Calculated properties

Task: estimate the r²SCAN (VASP) result for Te substituting for Ag at the (111) coherent twin boundary in Ag [Fm$\bar{3}$m, No. 225] (remark: this method missed its lab check).
Answer: change in the fault energy per 1% of sites (estimated for a dilute random solution) -1.7 mJ/m²